First-principles data

| Crystal | Space group | Method | Result |
|---|---|---|---|
| Ti₃Ir₂Ga₃ | #189 | r2SCAN | C11 249 GPa; C12 141 GPa; C13 99.0 GPa; C33 288 GPa; C44 97.1 GPa |
| MnV₂Se₂S₂ | #12 | r2SCAN | C46 -5.2 GPa |